Relaxed structures from a DFT study of an O vacancy near the interface of GeO2 on Ge(111)

They can include metastable forms and reference structures, such as a clean host or a free molecule. Learned potentials proposed many of the starting structures, and made any amorphous part.

A periodic cell (Ge119H4O63, charge +2), relaxed in r2SCAN:
186
Lattice="12.0419 0 0 -2.007 10.4286 0 0.332 0.7601 27.855" pbc="T T T"
Ge 6.222 3.697 0.723
Ge 4.252 0.19 0.836
Ge 2.14 3.603 0.948
Ge 4.134 7.218 0.874
Ge 11.949 0.301 0.997
Ge 0.011 7.134 0.96
Ge 10.11 3.751 1.141
Ge 8.157 0.225 1.197
Ge 8.204 7.277 1.162
Ge 0.054 9.542 1.47
Ge 4.207 2.522 1.623
Ge 2.118 6.007 1.586
Ge 6.131 6.024 1.593
Ge 0.093 2.583 1.827
Ge 8.099 2.574 1.839
Ge 4.12 9.448 1.837
Ge 10.122 6.035 1.973
Ge 8.114 9.519 2.046
Ge 0.098 9.519 4.05
Ge 4.166 2.528 4.122
Ge 2.104 6.008 4.09
Ge 6.135 5.999 4.112
Ge 0.115 2.562 4.267
Ge 8.109 2.573 4.288
Ge 4.126 9.483 4.268
Ge 10.142 6.024 4.385
Ge 8.141 9.5 4.436
Ge 4.107 4.853 4.938
Ge 2.134 1.381 4.978
Ge 2.073 8.324 4.963
Ge 6.113 1.376 5.065
Ge 10.132 1.426 5.095
Ge 0.138 4.874 5.078
Ge 8.094 4.881 5.104
Ge 6.105 8.284 5.067
Ge 10.186 8.364 5.114
Ge 4.094 4.851 7.417
Ge 2.115 1.38 7.466
Ge 6.113 1.385 7.517
Ge 10.129 1.414 7.536
Ge 0.123 4.866 7.533
Ge 2.087 8.321 7.452
Ge 6.102 8.3 7.515
Ge 8.106 4.879 7.56
Ge 10.156 8.351 7.583
Ge 0.094 0.259 8.341
Ge 2.114 3.69 8.328
Ge 6.069 3.714 8.299
Ge 10.138 3.723 8.346
Ge 4.082 7.141 8.295
Ge 2.09 10.637 8.288
Ge 6.116 10.636 8.297
Ge 0.114 7.178 8.367
Ge 8.104 7.191 8.379
Ge 6.069 3.73 10.748
Ge 2.096 10.631 10.748
Ge 6.12 10.642 10.746
Ge 2.114 3.701 10.819
Ge 10.119 3.726 10.808
Ge 4.105 7.131 10.763
Ge 0.113 7.158 10.826
Ge 10.11 10.688 10.815
Ge 8.079 7.18 10.853
Ge 8.059 2.552 11.485
Ge 4.106 9.458 11.507
Ge 4.104 2.504 11.6
Ge 10.111 6.045 11.613
Ge 0.069 9.505 11.56
Ge 0.094 2.574 11.671
Ge 2.122 6.013 11.684
Ge 6.058 5.987 11.723
Ge 8.108 9.508 11.656
Ge 8.057 2.602 13.897
Ge 4.135 9.447 13.932
Ge 10.069 6.053 14.049
Ge 0.043 9.47 14.04
Ge 4.17 2.471 14.106
Ge 8.08 9.528 14.137
Ge 0.054 2.664 14.223
Ge 6.048 5.907 14.249
Ge 2.12 6.044 14.176
Ge 2.072 1.386 14.586
Ge 9.999 1.48 14.739
Ge 6.203 1.26 14.818
Ge 6.079 8.286 14.838
Ge 2.109 8.44 14.821
Ge 8.131 4.825 14.866
Ge 0.045 5.046 14.948
Ge 10.076 8.345 14.885
Ge 3.979 4.685 15.103
O 9.508 1.934 16.403
H 8.354 4.71 16.365
O 6.359 0.731 16.53
O 6.17 8.442 16.627
O 2.037 8.876 16.569
O 10.329 8.162 16.681
O 3.787 4.093 16.807
Ge 0.261 5.465 17.372
O 3.918 6.926 17.483
O 8.46 10.048 17.542
O 6.788 3.189 17.681
O 6.477 5.871 17.805
Ge 5.57 7.358 17.837
Ge 9.814 1.2 17.938
O 1.061 3.99 17.921
Ge 2.47 7.842 17.902
Ge 6.752 1.48 18.045
O 10.672 5.654 18.024
Ge 9.766 9.055 18.048
Ge 2.747 3.599 18.122
O 2.647 1.823 18.15
O 1.143 6.762 18.185
O 11.022 2.202 18.67
O 8.291 1.026 18.758
Ge 6.897 4.508 18.802
O -0.957 9.829 18.849
O 8.881 7.716 19.092
O 5.562 1.113 19.25
O 2.973 8.67 19.335
Ge 1.957 0.814 19.427
O 8.506 4.782 19.417
Ge 9.7 6.023 19.388
O 5.914 8.129 19.371
O 3.295 4.391 19.583
O 6.057 4.064 20.245
Ge 7.417 8.179 20.24
Ge 2.892 10.209 20.151
Ge 11.55 2.594 20.287
O 7.855 9.837 20.435
O 1.22 10.592 20.388
O 1.006 1.746 20.542
O -0.209 4.29 20.498
Ge 4.463 4.366 20.877
O 10.263 6.427 20.962
O 10.29 2.088 21.378
O 7.328 6.994 21.517
O 4.6 5.93 21.658
O 3.692 10.073 21.68
Ge -0.516 5.481 21.767
O 0.842 6.599 21.759
Ge 7.925 10.883 21.864
O 4.082 3.074 21.965
Ge 5.926 6.609 22.59
O 9.333 10.216 22.646
O 0.391 9.412 22.667
O 6.399 10.856 22.677
Ge 1.043 7.817 22.995
H 11.123 4.896 23.095
O 5.458 8.192 23.137
Ge 3.981 9.13 23.126
O 2.742 7.914 23.34
O 2.172 1.715 23.48
Ge 3.478 2.866 23.582
H 6.524 10.96 23.634
O 6.376 5.474 23.872
Ge 0.182 10.491 24.035
O 2.851 4.383 24.189
O 0.004 7.308 24.309
Ge 9.278 9.829 24.341
O 8.845 8.156 24.456
O 4.165 10.232 24.48
O 4.748 2.31 24.653
O -1.214 10.176 25.013
O 8.036 10.863 24.994
O 1.459 10.202 25.193
Ge 4.94 0.7 25.352
Ge 6.229 5.515 25.653
O 9.921 3.091 25.764
Ge 2.996 5.029 25.807
O 9.304 5.796 25.797
Ge 0.453 6.672 25.858
O -0.101 5.02 25.953
O 2.186 6.565 25.968
Ge 8.558 7.354 25.972
O 6.841 7.075 26.147
O 4.59 5.576 26.187
Ge 10.123 1.474 26.398
Ge 10.338 4.593 26.576
O 6.902 4.322 26.782
O 5.299 0.867 27.031
O 2.481 3.919 27.046
O -0.14 7.736 27.087
O 11.683 1.348 27.18
H 4.452 8.15 27.215
O 8.712 0.956 27.278
O 8.965 8.4 27.296

A periodic cell (Ge119H4O63, charge +1, net moment 1 μB), relaxed in r2SCAN:
186
Lattice="12.0419 0 0 -2.007 10.4286 0 0.332 0.7601 27.855" pbc="T T T"
Ge 4.194 0.225 0.812
Ge 6.175 3.698 0.806
Ge 2.087 3.616 0.945
Ge 4.092 7.225 0.879
Ge 11.894 0.311 0.988
Ge -0.034 7.151 0.967
Ge 8.116 0.232 1.19
Ge 10.069 3.76 1.159
Ge 8.162 7.289 1.212
Ge 0.006 9.562 1.466
Ge 2.072 6.019 1.59
Ge 6.087 6.038 1.625
Ge 4.147 2.536 1.653
Ge 0.05 2.588 1.837
Ge 4.065 9.469 1.812
Ge 8.068 2.574 1.868
Ge 10.087 6.043 1.994
Ge 8.067 9.538 2.065
Ge 4.121 2.542 4.142
Ge 2.067 6.021 4.095
Ge 6.095 6.015 4.134
Ge 0.061 9.535 4.05
Ge 0.082 2.57 4.279
Ge 8.08 2.579 4.309
Ge 4.084 9.5 4.253
Ge 10.11 6.031 4.402
Ge 8.102 9.517 4.453
Ge 2.1 1.39 4.998
Ge 4.068 4.868 4.954
Ge 2.037 8.339 4.966
Ge 6.076 1.388 5.071
Ge 10.101 1.439 5.119
Ge 0.108 4.882 5.09
Ge 8.056 4.891 5.117
Ge 6.061 8.302 5.076
Ge 10.152 8.376 5.116
Ge 4.066 4.866 7.428
Ge 2.096 1.391 7.483
Ge 6.089 1.397 7.521
Ge 0.103 4.874 7.543
Ge 2.06 8.338 7.459
Ge 6.069 8.313 7.524
Ge 10.104 1.426 7.554
Ge 8.076 4.889 7.571
Ge 10.131 8.363 7.579
Ge 12.115 0.268 8.343
Ge 2.097 3.702 8.346
Ge 6.037 3.724 8.314
Ge 4.049 7.154 8.312
Ge 6.087 10.646 8.308
Ge 2.076 10.652 8.308
Ge 10.112 3.74 8.352
Ge 0.087 7.188 8.368
Ge 8.081 7.205 8.38
Ge 2.108 3.716 10.835
Ge 6.042 3.741 10.765
Ge 10.1 3.74 10.807
Ge 4.072 7.138 10.78
Ge 0.089 7.167 10.823
Ge 2.105 10.647 10.771
Ge 6.102 10.645 10.754
Ge 10.104 10.696 10.804
Ge 8.069 7.197 10.851
Ge 8.04 2.559 11.473
Ge 0.072 9.521 11.542
Ge 0.082 2.584 11.641
Ge 10.093 6.054 11.631
Ge 4.102 9.453 11.553
Ge 4.087 2.511 11.661
Ge 2.08 6.026 11.714
Ge 6.047 6.012 11.712
Ge 8.104 9.527 11.651
Ge 8.052 2.605 13.877
Ge 4.153 9.421 13.99
Ge 0.055 9.49 14
Ge 10.052 6.061 14.073
Ge 8.12 9.553 14.124
Ge 4.175 2.511 14.192
Ge 0.055 2.655 14.164
Ge 6.051 5.959 14.219
Ge 2.046 6.064 14.208
Ge 2.068 1.392 14.592
Ge 10.01 1.502 14.704
Ge 6.223 1.25 14.821
Ge 8.1 4.824 14.847
Ge 6.163 8.314 14.885
Ge 10.114 8.372 14.881
Ge 2.084 8.461 14.851
Ge -0.012 4.983 14.988
Ge 3.981 4.796 15.061
O 9.589 2.076 16.346
H 8.298 4.678 16.346
O 6.532 0.617 16.478
O 10.464 8.25 16.628
O 6.552 8.364 16.644
O 1.946 8.854 16.606
O 3.835 4.374 16.784
O 4.138 7.237 17.141
Ge 0.252 5.244 17.437
O 8.835 10.319 17.441
O 6.402 5.712 17.693
O 6.501 3.01 17.759
O 1.608 6.324 17.781
Ge 5.752 7.324 17.795
Ge 2.591 7.74 17.789
O -0.387 10.615 17.759
Ge 9.983 1.347 17.875
Ge 10.294 9.434 17.937
Ge 6.857 1.325 18.035
O 1.168 3.799 17.966
Ge 2.905 3.947 18.189
O 11.012 5.832 18.469
O 3.339 2.288 18.572
O 8.46 1.042 18.671
O 10.952 2.551 18.674
Ge 6.866 4.396 18.735
O 8.593 4.423 18.977
O 5.814 0.68 19.238
Ge 2.313 1.008 19.162
O 8.68 7.259 19.279
O 5.905 7.916 19.427
O 2.9 8.318 19.389
O 3.458 4.939 19.528
Ge 9.596 5.762 19.474
Ge 2.934 9.909 20.113
Ge 11.72 2.511 20.249
O 1.266 10.387 20.153
O 1.008 1.396 20.256
O 6.125 4.283 20.309
Ge 7.438 7.991 20.292
O 7.873 9.677 20.337
O 0.262 4.064 20.765
Ge 4.495 4.578 20.886
O 10.006 5.635 21.152
O 10.446 1.951 21.308
O 0.55 6.69 21.693
O 3.647 9.838 21.688
Ge 7.955 10.757 21.715
O 3.93 3.223 21.837
O 7.28 7.11 21.794
Ge -0.472 5.248 21.854
O 4.58 6.007 21.873
O 6.412 10.763 22.51
O 0.31 9.468 22.641
O 9.289 10.067 22.61
Ge 5.908 6.664 22.801
Ge 0.857 7.836 22.967
Ge 3.836 9.036 23.225
H 11.41 4.745 23.265
O 2.094 1.775 23.365
O 2.544 7.868 23.398
H 6.502 11.014 23.442
Ge 3.389 2.945 23.473
O 5.299 8.129 23.513
O 6.389 5.465 24.014
Ge 0.069 10.568 23.983
O 2.757 4.421 24.179
O -0.131 7.346 24.33
Ge 9.178 9.824 24.318
O 4.669 2.372 24.534
O 8.72 8.167 24.53
O 3.999 10.264 24.47
O 7.968 10.918 24.943
O -1.319 10.242 24.971
O 1.305 10.331 25.199
Ge 4.809 0.791 25.309
O 9.854 3.115 25.783
Ge 2.922 5.036 25.806
Ge 6.173 5.505 25.766
O 9.229 5.816 25.868
Ge 0.385 6.702 25.853
O -0.164 5.048 25.965
O 2.116 6.574 25.983
Ge 8.479 7.371 26.047
O 4.515 5.548 26.249
O 6.776 7.058 26.307
Ge 10.068 1.485 26.375
Ge 10.284 4.609 26.599
O 6.838 4.298 26.874
O 5.181 1.009 26.986
O 2.398 3.924 27.047
O -0.19 7.761 27.099
O 11.622 1.363 27.176
H 4.413 8.146 27.218
O 8.673 0.949 27.275
O 8.92 8.428 27.351

A periodic cell (Ge119H4O63, charge -1, net moment 1 μB), relaxed in r2SCAN:
186
Lattice="12.0419 0 0 -2.007 10.4286 0 0.332 0.7601 27.855" pbc="T T T"
Ge 4.207 0.235 0.792
Ge 6.186 3.708 0.815
Ge 2.096 3.632 0.948
Ge 4.106 7.237 0.879
Ge 11.913 0.323 0.985
Ge -0.019 7.169 0.967
Ge 8.137 0.246 1.185
Ge 10.088 3.773 1.161
Ge 8.174 7.3 1.221
Ge 0.025 9.577 1.478
Ge 2.085 6.034 1.598
Ge 6.098 6.049 1.636
Ge 4.157 2.544 1.652
Ge 0.066 2.596 1.848
Ge 4.081 9.486 1.807
Ge 8.084 2.586 1.873
Ge 10.106 6.058 1.998
Ge 8.086 9.552 2.069
Ge 4.134 2.552 4.147
Ge 2.084 6.037 4.102
Ge 6.111 6.026 4.143
Ge 0.079 9.551 4.063
Ge 0.097 2.583 4.291
Ge 8.098 2.591 4.316
Ge 4.099 9.515 4.252
Ge 10.13 6.045 4.407
Ge 8.12 9.531 4.458
Ge 2.115 1.403 5.019
Ge 4.083 4.88 4.964
Ge 2.054 8.354 4.981
Ge 6.092 1.401 5.082
Ge 10.117 1.45 5.137
Ge 0.13 4.897 5.104
Ge 8.075 4.907 5.124
Ge 6.076 8.315 5.083
Ge 10.17 8.389 5.129
Ge 4.083 4.874 7.438
Ge 2.114 1.404 7.506
Ge 6.106 1.408 7.534
Ge 6.087 8.325 7.533
Ge 2.076 8.354 7.475
Ge 10.126 1.438 7.572
Ge 0.13 4.892 7.556
Ge 8.098 4.9 7.576
Ge 10.153 8.379 7.593
Ge 4.103 0.236 8.336
Ge 6.06 3.739 8.326
Ge 4.065 7.164 8.322
Ge 6.107 10.655 8.325
Ge 0.091 0.279 8.377
Ge 2.119 3.715 8.377
Ge 10.137 3.759 8.36
Ge 0.105 7.202 8.395
Ge 8.101 7.218 8.393
Ge 6.05 3.738 10.775
Ge 10.151 3.749 10.809
Ge 4.081 7.147 10.791
Ge 6.126 10.648 10.774
Ge 2.114 10.662 10.796
Ge 10.133 10.711 10.836
Ge 2.133 3.713 10.864
Ge 0.105 7.207 10.853
Ge 8.093 7.216 10.866
Ge 8.079 2.579 11.44
Ge 10.114 6.062 11.644
Ge 0.094 9.546 11.623
Ge 4.116 9.46 11.569
Ge 4.116 2.517 11.72
Ge 0.108 2.594 11.695
Ge 2.087 6.032 11.728
Ge 6.066 6.02 11.702
Ge 8.128 9.54 11.696
Ge 8.093 2.611 13.831
Ge 4.153 9.427 14.012
Ge 10.064 6.101 14.089
Ge 0.067 9.611 14.059
Ge 4.086 2.442 14.229
Ge 0.176 2.583 14.185
Ge 6.047 5.969 14.204
Ge 2.042 6.066 14.226
Ge 8.161 9.568 14.183
Ge 6.237 1.302 14.746
Ge 10.066 1.545 14.688
Ge 8.106 4.832 14.796
Ge 2.057 8.473 14.845
Ge -0.025 4.922 14.94
Ge 6.183 8.322 14.892
Ge 10.183 8.407 14.941
Ge 3.984 4.759 15.008
Ge 2.073 1.351 15.214
O 9.643 2.136 16.327
H 8.262 4.659 16.3
O 6.762 0.688 16.355
O 1.969 8.857 16.61
O 6.556 8.304 16.663
O 10.521 8.27 16.659
O 3.858 4.422 16.756
O 4.118 7.246 17.195
Ge 0.23 5.183 17.39
O 8.99 10.381 17.401
O 6.368 5.64 17.691
O 1.605 6.269 17.663
O -0.265 10.71 17.666
Ge 10.09 1.353 17.82
Ge 5.741 7.267 17.802
Ge 2.542 7.711 17.792
O 6.392 2.905 17.922
Ge 6.964 1.255 17.98
O 1.196 3.783 17.977
Ge 10.407 9.389 18.118
Ge 2.931 4.005 18.16
O 11.025 5.766 18.484
O 3.445 2.396 18.632
O 8.561 1.086 18.652
O 10.973 2.614 18.665
Ge 6.85 4.349 18.757
O 3.979 10.627 18.93
O 8.581 4.342 18.962
Ge 2.398 1.066 19.083
O 8.589 7.132 19.267
Ge 9.584 5.692 19.442
O 3.464 5.027 19.505
O 5.868 7.82 19.455
O 2.642 8.214 19.45
Ge 2.951 9.831 20.05
O 1.107 1.448 20.215
Ge 11.788 2.511 20.202
O 1.4 10.577 20.183
Ge 7.413 7.927 20.288
O 7.835 9.615 20.309
O 6.128 4.362 20.354
O 0.298 4.051 20.809
Ge 4.474 4.635 20.867
O 9.985 5.581 21.131
O 10.526 1.905 21.268
O 3.741 9.784 21.602
Ge 7.976 10.728 21.644
O 0.516 6.695 21.687
O 3.914 3.274 21.825
Ge -0.49 5.237 21.84
O 7.269 7.124 21.841
O 4.542 6.034 21.907
O 6.445 10.785 22.473
O 0.292 9.495 22.6
O 9.277 10.014 22.579
Ge 5.886 6.675 22.817
Ge 0.834 7.861 22.932
Ge 3.837 9.052 23.177
H 11.384 4.777 23.268
H 8.56 0.664 23.384
O 2.073 1.807 23.356
Ge 3.368 2.98 23.448
O 2.52 7.915 23.367
O 5.271 8.128 23.558
Ge 0.051 10.591 23.944
O 6.369 5.468 24.03
O 2.735 4.447 24.179
O -0.133 7.401 24.325
Ge 9.163 9.827 24.287
O 3.973 10.314 24.398
O 4.638 2.405 24.525
O 8.707 8.174 24.54
O -1.334 10.261 24.935
O 7.976 10.941 24.925
O 1.285 10.353 25.166
Ge 4.789 0.812 25.273
O 9.883 3.133 25.78
Ge 2.91 5.054 25.805
Ge 6.162 5.512 25.777
Ge 0.391 6.745 25.838
O -0.162 5.09 25.947
O 9.22 5.824 25.883
O 2.122 6.605 25.967
Ge 8.471 7.381 26.056
O 4.505 5.544 26.269
O 6.769 7.065 26.319
Ge 10.092 1.498 26.363
Ge 10.301 4.63 26.601
O 6.836 4.304 26.878
O 5.174 1.002 26.953
O 2.373 3.949 27.046
O -0.177 7.792 27.096
O 11.644 1.37 27.168
H 4.424 8.153 27.218
O 8.697 0.967 27.266
O 8.919 8.44 27.355

A periodic cell (Ge119H4O63, charge +2), relaxed in HSE06:
186
Lattice="12.0419 0 0 -2.007 10.4286 0 0.332 0.7601 27.855" pbc="T T T"
Ge 6.201 3.683 0.743
Ge 4.228 0.175 0.854
Ge 4.118 7.201 0.895
Ge 11.931 0.285 1.018
Ge 2.122 3.594 0.969
Ge -0.002 7.125 0.986
Ge 8.142 0.214 1.214
Ge 10.094 3.735 1.155
Ge 8.186 7.255 1.192
Ge 0.036 9.532 1.499
Ge 4.19 2.508 1.641
Ge 2.102 5.995 1.615
Ge 6.112 6.006 1.619
Ge 0.076 2.568 1.844
Ge 4.104 9.436 1.848
Ge 8.082 2.562 1.857
Ge 10.11 6.018 1.992
Ge 8.095 9.503 2.066
Ge 4.149 2.514 4.137
Ge 2.088 5.995 4.112
Ge 6.119 5.983 4.131
Ge 0.081 9.506 4.069
Ge 0.099 2.547 4.283
Ge 8.093 2.56 4.304
Ge 4.109 9.469 4.28
Ge 10.129 6.008 4.403
Ge 8.123 9.486 4.456
Ge 2.119 1.367 4.992
Ge 4.091 4.838 4.954
Ge 2.057 8.311 4.978
Ge 6.097 1.362 5.077
Ge 10.116 1.412 5.107
Ge 0.124 4.858 5.093
Ge 8.078 4.868 5.117
Ge 6.086 8.268 5.079
Ge 10.171 8.35 5.127
Ge 4.079 4.835 7.428
Ge 2.101 1.366 7.476
Ge 6.097 1.369 7.527
Ge 10.114 1.399 7.546
Ge 0.109 4.85 7.545
Ge 2.072 8.307 7.463
Ge 6.086 8.284 7.525
Ge 8.092 4.863 7.569
Ge 10.14 8.335 7.593
Ge 12.122 0.244 8.348
Ge 2.101 3.675 8.337
Ge 6.055 3.699 8.306
Ge 4.066 7.126 8.303
Ge 2.074 10.622 8.298
Ge 6.101 10.621 8.301
Ge 10.123 3.709 8.354
Ge 0.099 7.162 8.374
Ge 8.089 7.175 8.386
Ge 6.108 10.626 10.748
Ge 2.101 3.687 10.822
Ge 6.057 3.713 10.752
Ge 10.104 3.71 10.812
Ge 0.098 7.14 10.831
Ge 4.089 7.114 10.768
Ge 2.083 10.614 10.756
Ge 10.097 10.673 10.817
Ge 8.064 7.162 10.858
Ge 8.046 2.533 11.489
Ge 4.094 9.442 11.507
Ge 4.092 2.489 11.602
Ge 10.096 6.029 11.619
Ge 0.054 9.487 11.566
Ge 0.081 2.561 11.668
Ge 2.106 5.997 11.69
Ge 6.042 5.97 11.725
Ge 8.097 9.492 11.653
Ge 8.046 2.584 13.9
Ge 4.127 9.43 13.929
Ge 0.027 9.436 14.043
Ge 4.17 2.462 14.101
Ge 10.051 6.034 14.054
Ge 8.067 9.51 14.129
Ge 0.034 2.659 14.21
Ge 6.027 5.886 14.244
Ge 2.099 6.029 14.178
Ge 2.058 1.371 14.522
Ge 9.992 1.459 14.738
Ge 6.193 1.242 14.818
Ge 6.069 8.264 14.833
Ge 2.103 8.426 14.823
Ge 8.111 4.806 14.869
Ge 10.054 8.326 14.895
Ge 0.027 5.033 14.966
Ge 3.956 4.671 15.108
O 9.55 1.923 16.404
H 8.328 4.694 16.369
O 6.339 0.737 16.529
O 6.176 8.405 16.617
O 2.045 8.86 16.564
O 10.279 8.15 16.687
O 3.741 4.077 16.802
Ge 0.246 5.45 17.392
O 3.919 6.933 17.489
O 8.468 10.053 17.599
O 6.781 3.171 17.704
O 6.449 5.841 17.811
Ge 5.572 7.338 17.832
Ge 9.811 1.204 17.948
O 1.052 3.99 17.945
Ge 2.468 7.834 17.899
Ge 6.738 1.464 18.047
Ge 2.731 3.589 18.136
O 10.68 5.672 18.075
Ge 9.763 9.039 18.067
O 2.619 1.821 18.179
O 1.146 6.754 18.154
O 8.279 1.01 18.731
O 10.966 2.231 18.714
Ge 6.883 4.493 18.812
O -0.938 9.808 18.824
O 8.89 7.722 19.141
O 5.562 1.08 19.251
O 2.943 8.664 19.333
Ge 1.946 0.791 19.44
O 8.486 4.792 19.413
Ge 9.685 6.019 19.42
O 5.926 8.1 19.361
O 3.305 4.371 19.587
Ge 2.883 10.192 20.16
Ge 11.527 2.571 20.326
O 6.043 4.059 20.251
Ge 7.402 8.176 20.261
O 1.219 10.59 20.395
O 0.956 1.679 20.545
O 7.792 9.835 20.475
O -0.188 4.249 20.568
Ge 4.457 4.358 20.889
O 10.233 6.367 21.003
O 10.273 2.071 21.418
O 7.303 7.002 21.536
O 4.604 5.912 21.674
O 3.69 10.041 21.678
Ge -0.529 5.452 21.807
O 0.803 6.591 21.786
Ge 7.878 10.878 21.898
O 4.066 3.083 21.983
Ge 5.914 6.602 22.611
O 0.348 9.4 22.676
O 9.268 10.181 22.67
O 6.366 10.879 22.727
Ge 1.01 7.816 23.006
H 11.115 4.878 23.142
Ge 3.958 9.12 23.138
O 5.424 8.174 23.154
O 2.705 7.925 23.334
O 2.156 1.708 23.468
Ge 3.454 2.858 23.59
H 6.504 10.977 23.68
O 6.367 5.478 23.893
Ge 0.148 10.492 24.029
O 2.816 4.354 24.216
O -0.007 7.313 24.331
Ge 9.247 9.813 24.363
O 8.841 8.141 24.501
O 4.121 10.217 24.49
O 4.718 2.288 24.652
O -1.246 10.195 25.003
O 8.013 10.843 25.026
O 1.425 10.203 25.177
Ge 2.897 11.116 25.36
Ge 6.206 5.505 25.669
O 9.933 3.077 25.782
Ge 2.97 5.02 25.82
O 9.263 5.77 25.839
Ge 0.44 6.68 25.875
O -0.129 5.039 25.969
O 2.166 6.552 25.971
Ge 8.533 7.332 26
O 4.564 5.563 26.171
O 6.82 7.058 26.163
Ge 10.112 1.464 26.417
Ge 10.326 4.583 26.588
O 6.856 4.316 26.805
O 5.233 0.852 27.04
O 2.46 3.93 27.07
O -0.129 7.735 27.114
O 11.66 1.317 27.206
H 4.435 8.123 27.233
O 8.701 0.974 27.302
O 8.945 8.356 27.33

A periodic cell (Ge119H4O63, charge +1, net moment 1 μB), relaxed in HSE06:
186
Lattice="12.0419 0 0 -2.007 10.4286 0 0.332 0.7601 27.855" pbc="T T T"
Ge 6.198 3.685 0.742
Ge 4.225 0.177 0.853
Ge 4.114 7.203 0.893
Ge 11.929 0.285 1.018
Ge 2.122 3.596 0.969
Ge -0.004 7.127 0.989
Ge 8.138 0.215 1.213
Ge 10.091 3.735 1.159
Ge 8.183 7.256 1.193
Ge 0.034 9.533 1.506
Ge 4.188 2.509 1.646
Ge 2.1 5.996 1.619
Ge 6.108 6.008 1.619
Ge 0.075 2.568 1.845
Ge 4.1 9.437 1.849
Ge 8.076 2.562 1.86
Ge 10.108 6.02 1.995
Ge 8.092 9.505 2.067
Ge 4.145 2.515 4.142
Ge 2.085 5.996 4.116
Ge 6.114 5.984 4.131
Ge 0.078 9.508 4.075
Ge 0.096 2.547 4.284
Ge 8.088 2.561 4.307
Ge 4.104 9.471 4.282
Ge 10.126 6.008 4.406
Ge 8.119 9.486 4.457
Ge 2.115 1.369 5.001
Ge 4.087 4.84 4.96
Ge 2.053 8.312 4.985
Ge 6.093 1.363 5.084
Ge 10.112 1.412 5.111
Ge 0.121 4.857 5.098
Ge 8.073 4.871 5.115
Ge 6.082 8.269 5.082
Ge 10.167 8.35 5.132
Ge 4.074 4.834 7.434
Ge 2.098 1.367 7.484
Ge 6.091 1.369 7.534
Ge 10.112 1.4 7.549
Ge 0.108 4.848 7.548
Ge 2.067 8.31 7.47
Ge 6.082 8.285 7.528
Ge 8.085 4.863 7.565
Ge 10.139 8.337 7.597
Ge 6.053 3.7 8.313
Ge 10.113 3.714 8.35
Ge 4.061 7.126 8.308
Ge 2.07 10.622 8.313
Ge 6.098 10.621 8.305
Ge 12.118 0.245 8.36
Ge 2.099 3.675 8.352
Ge 0.096 7.157 8.379
Ge 8.086 7.175 8.387
Ge 2.098 3.676 10.835
Ge 6.039 3.701 10.758
Ge 10.106 3.704 10.802
Ge 4.081 7.115 10.774
Ge 0.095 7.15 10.832
Ge 2.07 10.618 10.768
Ge 6.104 10.624 10.752
Ge 10.104 10.682 10.826
Ge 8.062 7.163 10.86
Ge 8.044 2.535 11.482
Ge 4.087 9.444 11.509
Ge 4.09 2.485 11.643
Ge 10.095 6.024 11.608
Ge 0.049 9.483 11.595
Ge 0.067 2.571 11.683
Ge 2.098 5.992 11.691
Ge 6.039 5.965 11.715
Ge 8.1 9.496 11.652
Ge 8.041 2.564 13.894
Ge 4.115 9.43 13.934
Ge 10.053 6.03 14.045
Ge 0.032 9.506 14.046
Ge 4.087 2.403 14.121
Ge 8.079 9.513 14.131
Ge 0.096 2.607 14.182
Ge 6.016 5.882 14.233
Ge 2.097 6.021 14.181
Ge 10.021 1.479 14.71
Ge 6.161 1.257 14.803
Ge 8.106 4.799 14.837
Ge 6.074 8.266 14.809
Ge 2.076 8.423 14.801
Ge 2.048 1.34 14.944
Ge 0.02 4.983 14.925
Ge 10.089 8.328 14.864
Ge 3.955 4.635 15.082
H 8.314 4.691 16.34
O 9.568 1.928 16.388
O 6.352 0.734 16.516
O 6.182 8.403 16.601
O 2.063 8.861 16.551
O 10.286 8.142 16.673
O 3.754 4.104 16.809
Ge 0.247 5.433 17.347
O 3.926 6.927 17.497
O 8.482 10.057 17.61
O 6.777 3.167 17.708
O 6.466 5.846 17.808
Ge 5.58 7.338 17.813
Ge 9.824 1.214 17.927
O 1.056 3.986 17.945
Ge 2.466 7.824 17.877
Ge 6.748 1.455 18.031
Ge 9.79 9.048 18.041
Ge 2.739 3.608 18.131
O 10.686 5.649 18.061
O 1.145 6.739 18.118
O 2.666 1.843 18.235
O 8.294 1.018 18.719
O 10.966 2.244 18.714
Ge 6.887 4.493 18.805
O -0.912 9.808 18.813
O 8.904 7.726 19.13
O 5.588 1.058 19.25
O 5.935 8.098 19.348
O 2.916 8.644 19.331
Ge 1.962 0.79 19.45
O 8.485 4.799 19.421
Ge 9.691 6.02 19.394
O 3.299 4.406 19.587
Ge 2.889 10.175 20.147
O 6.042 4.075 20.25
Ge 7.415 8.176 20.237
Ge 11.532 2.563 20.324
O 1.232 10.589 20.413
O 7.796 9.835 20.468
O 0.94 1.641 20.557
O -0.151 4.231 20.588
Ge 4.455 4.378 20.879
O 10.249 6.361 20.978
O 10.273 2.073 21.418
O 7.31 7.022 21.535
O 4.608 5.923 21.682
O 3.704 10.017 21.665
Ge -0.525 5.448 21.797
O 0.809 6.588 21.793
Ge 7.876 10.877 21.886
O 4.065 3.101 21.977
Ge 5.927 6.611 22.606
O 0.335 9.395 22.675
O 9.263 10.181 22.668
O 6.366 10.875 22.72
Ge 1.006 7.815 23.008
H 11.101 4.892 23.134
Ge 3.96 9.117 23.136
O 5.423 8.168 23.18
O 2.698 7.932 23.346
O 2.157 1.71 23.454
Ge 3.45 2.865 23.578
H 6.506 10.977 23.672
O 6.389 5.484 23.886
Ge 0.143 10.496 24.02
O 2.803 4.353 24.213
O -0.012 7.315 24.335
Ge 9.242 9.818 24.36
O 8.846 8.144 24.502
O 4.115 10.226 24.482
O 4.712 2.294 24.644
O -1.251 10.208 24.998
O 8.008 10.845 25.026
O 1.419 10.21 25.17
Ge 4.899 0.694 25.353
Ge 6.211 5.509 25.66
O 9.931 3.079 25.782
Ge 2.969 5.022 25.814
O 9.265 5.773 25.84
Ge 0.436 6.68 25.878
O -0.13 5.038 25.973
O 2.162 6.553 25.971
Ge 8.536 7.335 26.002
O 4.564 5.578 26.141
O 6.823 7.061 26.161
Ge 10.108 1.465 26.418
Ge 10.323 4.583 26.594
O 6.848 4.318 26.799
O 5.226 0.859 27.033
O 2.471 3.931 27.067
O -0.132 7.738 27.114
O 11.657 1.316 27.203
H 4.427 8.125 27.23
O 8.696 0.976 27.299
O 8.945 8.36 27.33
